Computed values

We ran DFT (LDA) on FeNiTlS$_2$ (space group I$\bar{4}$m2) (remark: not the ground state) and found that its net magnetic moment μ is 0.41 μ_B/atom.
We ran DFT-HSE06 on K$_2$ReI$_3$Cl$_3$ (space group Fmm2) and found that its net magnetic moment μ is 0.33 μ_B/atom.
When Fe$_4$Co$_6$Mn$_5$Ni (space group Fmmm) is calculated with DFT-PBE (remark: doubtful), the net magnetic moment μ is 0.17 μ_B/atom.
When a thin (11$\bar{2}$0)-oriented layer of CoPt (~8 Å slab cut parallel to the {110} planes of the cubic parent structure) is calculated with DFT-PBE, the net magnetic moment μ is 1.16 μ_B/atom.
We ran DFT-PBE on the (11-20) surface of Mn2NiAuSb2 (space group R3m) (4.3 Å film) and found that its net magnetic moment μ is 1.50 μ_B/atom.
When the (110) surface of Fe3Sn (space group Fm-3m) (4.2 Å film) is calculated with DFT-PBEsol, the net magnetic moment μ is 1.79 μ_B/atom.
We ran DFT-r2SCAN on a CoCuAl(110) slab (space group F$\bar{4}$3m) (3.9 Å thick film) and found that its net magnetic moment μ is 0.47 μ_B/atom.
When a FeCoNi(11$\bar{2}$0) slab (space group P3m1) (4.9 Å thick film) is calculated with DFT-PBEsol, the net magnetic moment μ is 1.73 μ_B/atom.